First-principles data

HSE06 run on BeH2 (I-42d, tetragonal) finished: calculated bandgap = 5.85 eV
PET-OMat-S (machine-learned potential) run on ZrTi5BSb2 (Amm2) finished: polycrystalline shear modulus in the Voigt-Reuss-Hill approximation = 70.97 GPa, Young's modulus (Voigt–Reuss–Hill average) = 177.5 GPa, ω_max(Γ) of the simulation cell = 508.7 cm⁻¹, Ti6BSb2–Zr6BSb2 mixing energy (P-62m endmembers as reference) = -10.88 meV per atom, ν_VRH = 0.251, polycrystalline longitudinal elastic wave velocity v_l = 5.885 km s⁻¹